[transition-state theory on optB88-vdW//r2SCAN+rVV10] pristine TiN(100), reaction [CH3O3S]* + MoO2Cl2 → Cl* + [CH3O3S]MoO2Cl* at a full inhibitor layer of methanesulfonic acid (bound by MeSO3H → CH3SO3* + ½ H2; 5.6 per nm²), 1.78 nm² cell, gas at 10 Pa (remark: not checked against measurements; from a constrained structure, not a true saddle; with estimated vibrations): base-10 logarithm of the reactive sticking coefficient, 400 °C = -37.6
[transition-state theory on HSE06-D3(BJ)//r2SCAN+rVV10] amorphous HfO2 with 6.7 OH per nm², reaction OH* + OctPO3H2 → C8H18O3P* + H2O (with further changes of bonds; OctPO3H2 = octylphosphonic acid), 2.39 nm² cell, gas at 10 Pa (remark: r2SCAN+rVV10 missed its lab check on sticking probabilities; a lower path may exist; no saddle was found; one patch of a glass that a learned potential made; with estimated vibrations): base-10 logarithm of the reactive sticking coefficient, 250 °C = 0.0
[transition-state theory on rev-vdW-DF2//r2SCAN+rVV10] bare W(110), reaction Hf(NO3)4 → HfN4O12* (with its ring open) at a full inhibitor layer of aniline (bound by aniline → C6H6N* + ½ H2; 2.7 per nm²), less one molecule per cell,, 1.48 nm² cell, gas at 10 Pa (remark: not checked against measurements; an upper limit; with estimated vibrations): base-10 logarithm of the reactive sticking coefficient, 250 °C = 0.0
[transition-state theory on rev-vdW-DF2//r2SCAN+rVV10] clean Ru(0001), reaction [C2H3O2]* + Ru(cymene)(chd) → [C2H3O2]Ru(cymene)* + chd (Ru(cymene)(chd) = (1,3-cyclohexadiene)(p-cymene)ruthenium) at a full inhibitor layer of acetic acid (bound by AcOH → C2H3O2* + ½ H2; 7.6 per nm²), 1.57 nm² cell, gas at 10 Pa (remark: not checked against measurements; from a constrained structure, not a true saddle; the constraint may raise the top; with estimated vibrations): base-10 logarithm of the reactive sticking coefficient, 250 °C = -32.6